DFT results

[HSE] monoclinic HfO2 (space group P21/c), Al on Hf's site next to W on Hf's site, charge 0, spin 1/2, about C1 symmetry, nucleus: O with 1 W at 1.93 Å and 2 Hf at 2.16 Å, 1.93 Å from the atom with the most spin: ¹⁷O isotropic hyperfine coupling constant = 3.24 MHz, A_dip(¹⁷O) (A∥ = A_iso + 2A_dip) = -5.79 MHz, Voronoi spin population of the atom = 0.033 electrons, l = 1 component of the spin population in the atom's PAW sphere = 0.005 electrons
[PBE0-D3(BJ) on r2SCAN+rVV10 geometries] non-crystalline Al2SiO5, reaction Al-O + HBr → Al-Br + H-O of one molecule with one Al-O bond, for one representative 1.91 Å Al–O bond, attacked Al coordinated by 6 O, leaving O by 3 Al, at 95° and 164° to the breaking bond (remark: the same calculation in r2SCAN+rVV10 missed its lab check on reaction energies; a learned potential made the glass; other bonds change too; the search is unsure in glasses with a metal; the molecule falls apart with no barrier): ΔE_r with respect to the isolated gas molecule and the empty glass host (exothermic if < 0) = 1.38 eV
[r²SCAN] a-In–Ga–Zn–O with cation ratio In:Ga:Zn = 1:1:2, O atom (bonded to 2 Ga and 1 Zn; 2.85 Å from the defect) at interstitial H (charge +1; as a hydroxyl; nearest metals Ga at 2.5 Å, In at 2.6 Å, In at 2.7 Å, Ga at 2.9 Å and Zn at 3.0 Å) (remark: such values missed their lab check; a learned potential made the glass): ¹⁷O QCC (C_Q) = 3.98 MHz, quadrupole asymmetry parameter η = 0.38
[HSE] aluminum nitride, Pt_Al defect, charge +1, spin 1, about C3v symmetry, nucleus: Al with 4 N at 1.88 to 1.90 Å, 5.39 Å from the atom with the most spin, mean of 3 alike: quadrupole coupling constant C_Q(²⁷Al) = 1.90 MHz, η = 0.06, Voronoi spin population of the atom = -0.001 electrons
[r²SCAN] ZnO:Ta (P63mc, [Ta] = 2.6×10²¹ cm⁻³, 6.25% of Zn sites), periodic neutral doping, host r2SCAN lattice, site symmetry 1, without spin-orbit coupling (remark: not checked against measurements; the host is distorted throughout the cell; another form is close in energy, and other methods may prefer it; its carriers are neither clearly free nor bound): doping shift ΔE_v of the lowest-energy component of the split VB edge = -0.568 eV, spectral weight of the lowest sublevel of the split valence band edge = 7 %, valence band edge shift due to doping (second split component from the bottom) = -0.047 eV, spectral weight carried by the second-lowest component of the split valence band maximum = 52 %
[rev-vdW-DF2] uncoated hexagonal La2O3 (0001), ordered monolayer of the amine C6H7N (R-NH2 → RNH2*, R = phenyl), coverage 3.74 molecules nm⁻², 2 per surface cell (remark: this kind of calculation missed its lab check; such changes were mostly too negative): ΔΦ (vacuum level shift, no band bending) = -0.52 eV
[transition-state theory with Eckart tunneling on PBE0-D3(BJ)//ωB97X-D3(BJ)] reaction of BBr3 with (CH3)2NNH2 to form BBr2NHN(CH3)2 and HBr in the gas phase (remark: the same calculation in ωB97M-V missed its lab check on rates; overstated, as the saddle lies below the reactants): log10(k_∞/cm³ molecule⁻¹ s⁻¹) at 100 °C = -12.9, log10(k_∞/cm³ molecule⁻¹ s⁻¹) at 200 °C = -13.4, log10(k_∞/cm³ molecule⁻¹ s⁻¹) at 300 °C = -13.8, log10(k_∞/cm³ molecule⁻¹ s⁻¹) at 400 °C = -14.0
[r²SCAN] amorphous In2O3 (a-In2O3), O atom (bonded to 4 In at 2.00 to 2.53 Å), quenched sample no. 6, free of defects (remark: such values missed their lab check; a learned potential made the glass): ¹⁷O QCC (C_Q) = 3.75 MHz, quadrupole asymmetry parameter η = 0.24
[HISS] interstitial H in amorphous In-Ga-Sn oxide (In:Ga:Sn = 4:1:1), mean over sites, Fermi level at the conduction band minimum, against ½H2 (remark: a learned potential made the glass; not checked against measurements; some of its traps are shallow in r2SCAN, and may ionise in a larger cell): defect formation energy, q = -1 = 0.58 eV
[rev-vdW-DF2] reaction Si3H8* → SiH3SiH2* + SiH3* on Si-terminated C54-TiSi2(111) precovered with 10.3 CH3 per nm², cell cross-section 1.36 nm^2 (remark: this method missed its lab check on clean surfaces' barriers; the layer has a lower arrangement that the search missed; the surface itself rearranges; may include a further rebuilding of the surface; only an estimate, as no saddle converged): E_a,app (from the gas-phase reactant) = 2.54 eV
[harmonic transition-state theory on rev-vdW-DF2] SiClCH3* → CH3* + SiCl* on Si/Ti-terminated Ti5Si3(0001) (remark: this method missed its lab check on barriers; the program warned about an electronic state): base-10 logarithm of the forward reaction rate constant in s⁻¹ at 200 °C = 0.0, base-10 logarithm of the forward reaction rate constant in s⁻¹ at 300 °C = 2.4, base-10 logarithm of the forward reaction rate constant in s⁻¹ at 400 °C = 4.2, log10 of the reverse reaction rate per site in s⁻¹ at unit coverages and 300 °C = 0.3
[HSE] α-alumina (space group #167), nearest-neighbor Ca_Al–Si_Al pair, charge +2, spin 1, about C1 symmetry, nucleus: O with 3 Al at 1.86 to 1.94 Å, 1 O at 2.13 Å and 1 Ca at 2.14 Å, 5.82 Å from the atom with the most spin: l = 1 component of the spin population in the atom's PAW sphere = 0.369 electrons
[RPBE] C diffusion along the Σ5 (001) twist grain boundary in bcc Mo (remark: the same calculation in r2SCAN missed its lab check): energy of C in the substitutional position above its ground-state configuration there = 2.21 eV, ΔE(C_i) relative to the most stable C state there = 0.00 eV
[r2SCAN on HSE06 geometries] 4H-SiC (space group P63mc), Ag on Si's site, 4H polytype, charge +1, spin 1, on the hexagonal site of Si, about C1 symmetry, nucleus: C with 4 Si at 1.88 to 1.89 Å, 2.9 Å from the atom with the most spin, mean of 2 alike: Voronoi spin population of the atom = 0.039 electrons
[transition-state theory with Eckart tunneling on ωB97M-V//ωB97X-D3(BJ)] the gas-phase abstraction Rh(Me-amd)(CO)2 + CH3 → Rh(CH3NC(CH3)NCH2)(CO)2 + CH4, Me-amd: N,N'-dimethylacetamidinate (remark: not checked against measurements): base-10 logarithm of the high-pressure-limit probability of reaction per collision at 100 °C = -8.1, base-10 logarithm of the high-pressure-limit probability of reaction per collision at 200 °C = -7.4, base-10 logarithm of the high-pressure-limit probability of reaction per collision at 300 °C = -6.9, base-10 logarithm of the high-pressure-limit probability of reaction per collision at 400 °C = -6.4
[HSE06-D3(BJ)//r2SCAN+rVV10] α-cristobalite SiO2(101) with 4.9 × 10¹⁴ F atoms per cm², ligand transfer F* + SiF2Cl2 → Cl* + SiF3Cl, which hands Cl to a top Si atom (originally bonded to 3 O and 1 F), 1.63 nm^2 surface supercell (remark: not checked against measurements): reactant adsorption energy before reaction (negative means binding) = -0.39 eV, reaction energy at infinite separation of both reactants and products = -0.06 eV, energy change from the separated reactants to the products as adsorbed, desorption not included = -0.28 eV, product desorption energy = 0.22 eV
[LAK on r2SCAN geometries] amorphous In-Ga oxide (In:Ga = 1:2), O atom (bonded to 2 In and 1 Ga; to 3 In and 1 Ga without the defect; 2.24 Å from the defect) at an O vacancy (charge +2; the missing O was bonded to 2 In and 1 Ga; nearest metals Ga at 2.2 Å, In at 2.5 Å, Ga at 2.5 Å, In at 2.9 Å and In at 3.5 Å) (remark: such values missed their lab check; a learned potential made the glass): ¹⁷O QCC (C_Q) = 4.20 MHz
[HISS] an O vacancy near the interface of HfO2 on Si(001), 6.5 Å into the amorphous HfO2 from interface 1, the upper (001) face of Si against HfO2, total charge 0, reaction: the O vacancy + H2 → 2 H on its cations (remark: one path at one site in one model; the start was held apart, and is no minimum; the H2 is bound to the site; not checked against measurements): reaction energy (negative = exothermic) = -2.20 eV
[DD-PBE0 on HSE06 geometries] monoclinic zirconia, Ir_Zr defect, charge +1, spin 1, about C1 symmetry, nucleus: Ir with 6 O at 1.85 to 2.05 Å, part of the defect and with the most spin (remark: the ground state is unsure): Voronoi spin population of the atom = 1.242 electrons
[r2SCAN with a full core hole] amorphous In-Ga-Zn oxide (In:Ga:Zn = 1:2:1), O atom (neighbours Zn at 1.92 Å (which has 4 O), Ga at 1.99 Å (5 O), Ga at 2.09 Å (6 O), In at 2.18 Å (6 O)), defect-free, quenched sample 8, 1 eV broadening, energy scale calibrated to ZnO's measured peak (remark: not checked against measurements; a learned potential made the glass): O K-edge absorption cross section at the 1st of 2 peaks = 1.12 Mb, cross section at the 2nd of 2 maxima in the O K-edge NEXAFS = 0.80 Mb
[r2SCAN+rVV10] dicobalt hexacarbonyl tert-butylacetylene adsorbed on bare Cu(111), coverage 0.67 per nm², intact (remark: partly dissociated, with a bond stretched by over 18%): change in work function on adsorption (ΔΦ) = 0.03 eV
[BEEF-vdW on rev-vdW-DF2 geometries] unfunctionalized RuAl(110), ordered monolayer of the carboxylic acid C19H38O2 (R-COOH → RCOO* + ½ H2, R = octadecyl), coverage 5.32 molecules nm⁻², 2 per surface cell (remark: this kind of calculation missed its lab check; r2SCAN+rVV10's magnetism here may be an artefact; such changes were mostly too negative): work-function modification Δϕ due to the coating = -1.47 eV
[r2SCAN on r2SCAN+rVV10 geometries] Ru(0001) slab with an ordered (2×2) overlayer of O adatoms in threefold hcp positions (¼ monolayer), surface Ru atom (bonded to H and 9 Ru; 1.2 Å below the adsorbate-free surface's top heavy atom) beside reacted ZnEt2 (split into C2H5Zn (on Ru) and C2H5 (on Ru)), adsorbed at a surface density of 0.57 × 10¹⁴ per cm² (remark: other products may be lower): ground-state Bader charge of Ru = 0.04 e, Bader charge of Ru with the core hole (hole charge included) = -0.24 e
[harmonic transition-state theory on r2SCAN+rVV10//rev-vdW-DF2] splitting of surface-bound MoO2Br2 into adsorbed MoO2Br and one bromine adatom on the silicon-terminated (110) face of Mo3Si precovered with 11.8 oxygen atoms per square nanometer, cell cross-section 1.35 nm^2 (remark: the same calculation in rev-vdW-DF2 missed its lab check on clean surfaces' barriers; the layer has a lower arrangement that the search missed; the saddle has no imaginary mode on a rigid slab; the surface itself rearranges; the layer rearranges into a higher form than its reference, and a lower one may exist; any barrier to entering the layer is left out): log10(s_r) at 300 °C, with s_r the reactive sticking coefficient without blocking by the layer = 0.0
[r²SCAN] amorphous In-Zn mixed oxide with a molar In-to-Zn ratio of 2:1, O atom (bonded to 2 In and 2 Zn; 2.95 Å from the defect) at interstitial H (charge -1; as H on metal; nearest metals Zn at 1.7 Å, In at 1.9 Å, In at 2.7 Å, In at 3.1 Å and In at 3.2 Å) (remark: such values missed their lab check; a learned potential made the glass; usually not the lowest form at this charge): ¹⁷O QCC (C_Q) = 3.14 MHz, quadrupole asymmetry parameter η = 0.31
[LAK on r2SCAN geometries] a-In–Ga–Zn–O with cation ratio In:Ga:Zn = 1:4:1, Ga atom (bonded to 4 O; 3.28 Å from the defect) at an O vacancy holding one H (charge +1; as H on metal; the missing O was bonded to 1 In, 1 Ga and 1 Zn; nearest metals Ga at 1.9 Å, In at 2.2 Å, Zn at 2.2 Å, Ga at 3.4 Å and Ga at 3.6 Å) (remark: such values missed their lab check; a learned potential made the glass): quadrupole interaction constant C_Q of the ⁷¹Ga nucleus = 17.4 MHz
[PBEsol on HSE06 geometries] Si2N2O (space group Cmc21), Bi on Si's site, charge -2, spin 1/2, about C1 symmetry, nucleus: Si with 1 O at 1.63 Å and 3 N at 1.64 to 1.79 Å, 2.95 Å from the atom with the most spin (remark: this charge is never the stable one): Voronoi spin population of the atom = 0.010 electrons
[rev-vdW-DF2//r2SCAN+rVV10] bare GaSb(110), etch step (*Sb)2(*SbF)GaF → the surface without it + GaF(g) (GaF leaving; once the site has reacted with 1 F2), 1.58 nm² cell (remark: not checked against measurements; it's only for a move to another site): reaction energy to the adsorbed products, before desorption = 0.53 eV
[RPBE//r2SCAN+rVV10] otherwise adsorbate-free Al0.5Ga0.5N(10-10) surface, reaction NH3(g) + CH3* → NH2* + CH4(g) (exchange with a surface group; the molecule's H atom bonds to the surface group's C atom, and the rest of the molecule stays on the surface) at a surface Ga atom, neighbouring N atom carrying H, lateral cell area 1.27 nm² (remark: not checked against measurements; a higher saddle may lie on the way; one random arrangement of the alloy; the barrier may be largely the molecule's release from another site; the saddle covers only a later part of the step; the saddle covers only part of the step): reverse barrier from the adsorbed products = 0.76 eV
[B3LYP-D4/C-PCM] first intermediate in the aqueous cleavage of the Si-C bond of SiF3-CH3 (a cluster model of a low-k organosilicate) by water, 6 further explicit waters, in pure water, associative path; at this point: adduct: Si–C(leaving group) distance = 1.856 Å, Si-O bond length (entering group) = 1.737 Å, ∠(new bond, bond to LG) = 121 °
[PBEsol ΔSCF on HSE06 geometries] amorphous La2O3 on an amorphous HfO2 substrate, O atom (bonded to 4 La at 2.37 to 2.52 Å; 2.7 Å from the defect's centre; 3.1 Å into the amorphous La2O3 from the interface) at an O vacancy (charge +1; spin moment 1 μB; 3.5 Å into the amorphous La2O3 from the interface) in a stack (remark: atoms' shifts narrowly missed their lab check; one small model of the interface; the mean of any spin-split line): E_B − ⟨E_B⟩ for O 1s (average taken inside the amorphous La2O3 without the defect) = 0.24 eV
[r²SCAN] rutile tin dioxide (space group #136), Bi_Sn defect, most favourable atomic arrangement for each defect charge (remark: not checked against measurements): lowest principal value of the force dipole tensor at defect charge q = +1, Fermi level at the top of the valence band (positive when it dilates the crystal) = 1.9 eV, middle eigenvalue of the elastic dipole tensor, charge state +1, E_F at the valence band maximum (positive for lattice expansion) = 5.3 eV, largest elastic dipole eigenvalue at charge +1, Fermi energy at the valence-band maximum (positive if the lattice expands) = 6.5 eV